DFT results

When an isolated Ag adatom on Cu(100) under 1.5% biaxial tensile strain is calculated with r²SCAN+rVV10, the adatom–surface-atom exchange energy is 0.312 eV. We ran r²SCAN+rVV10 on a single Mo adatom on the Mo_0.75Sn_0.25 surface alloy on Mo(110) (alloyed in the top layer only) (remark: the added element's arrangement is assumed) and found that its adatom–surface-atom exchange energy is -1.433 eV.